{"formula": "orthorhombic Sc₃SiS₂", "sg": "Immm, No. 71", "xc": "r2SCAN meta-GGA", "lattice constant a [Å]": 3.739, "lattice constant b [Å]": 5.301, "lattice constant c [Å]": 11.32, "density [g/cm³]": 3.361, "mean distance to the nearest neighbour [Å]": 2.646, "shortest distance from S to its first shell of neighbours [Å]": 2.650}
{"formula": "C15 TiCr₂", "case": "at 16 gigapascals", "xc": "r2SCAN-L", "density of states within about 0.2 eV of the Fermi level [states/eV per atom]": 0.521}